Simulation summary

rhombohedral Cd2 Hg1 Mg2 Te5 [R3m] by PET-MAD-S 1.6 (machine-learned potential) => bulk modulus K 37 GPa
hexagonal Hf1 N6 Zr5 [P-6m2], (11-20)-plane biaxial strain: +2.4% by PET-OMat-S (machine-learned potential) => atomic volume 12 A^3/atom
monoclinic Ge1 O6 Si2 [C2] by HSE06@PBE => calculated minimum direct band gap 6.478 eV
BN, sheet by WC => calculated energy gap 4.6 eV
monoclinic In1 S1 Sb3 Se3 Te2 [Cm] by MACE-MPA-0 (machine-learned potential) (remark: doubtful: it includes the strain energy of another functional's geometry) => E_f -0.2 eV/atom
LaCrO3 [Pm-3m] by WC (remark: not the ground state) => largest single-site spin moment (m_max) 2.437 μ_B; vs expt.: LaCrO3 (Pnma): ordered moment = 2.45 μB (for Cr, 4.2 K)
cubic Be1 Pd1 [Pm-3m], fixed MnPd cell by PBE => average nearest-neighbour interatomic distance 2.691 Å, mean bond length between the Be site and its 8 nearest neighbours 2.691 Å
ScGa3Al2N6 [P3m1], at 4 GPa by PBE => atomic volume 12 A^3/atom